Computed values

With TASK on r²SCAN+rVV10 geometries, we obtain for the TiN/Al0.67Sc0.33N/TiN stack in short circuit ((0001)-oriented wurtzite film, Ti-terminated (111) electrodes) (8 cation planes thick, ordered alloy with zigzag chains of the rarer cation, rock-salt TiN strained to fit the film, abrupt single-domain model, with 1 N added for each outermost cation at its top interface, polarized away from the top interface) (remark: not checked against measurements; the electrode is strained by up to 5.6%; an electrode reconstructed) an n-type Schottky barrier shift at the top interface with respect to the stoichiometric case of 1.53 eV.